Calculated properties

| compound | system | theory | remark | E_a,app (from the gas-phase reactant) [eV] | change in apparent activation energy relative to the clean surface, both measured from the gas phase [eV] |
|---|---|---|---|---|---|
| surface reaction SiH3N(CH3)2_ad → SiH2N(CH3)2_ad + H_ad on Si-terminated MoSi2(112) (tetragonal phase) in the presence of 6.5 coadsorbed Br per nm² | 1.24 nm² cell | rev-vdW-DF2 | this method missed its lab check on clean surfaces' barriers; the layer has a lower arrangement that the search missed; the surface itself rearranges | 0.59 | 1.46 |